Computed values

According to r2SCAN on r2SCAN+rVV10 geometries, one NO molecule in H-free amorphous silicon oxycarbide with 9 at.% C (Si42C10O64 model) (energetically preferred site in one glass model, centered 3.04 Å from the nearest atom of the unperturbed network, closest approach N–O at 2.99 Å) (remark: not checked against measurements; the glass is a bond-switching model; the search can miss sites where the gas takes an electron or reacts) has a solution energy E_sol (gas-phase reference, negative = bound) of -0.14 eV. At the optB86b-vdW on r2SCAN geometries level, Cu on Ta's site in Ta2N [P-31m] (remark: not checked against measurements) shows a solution energy of Cu relative to bulk Cu and bulk Ta of 2.49 eV.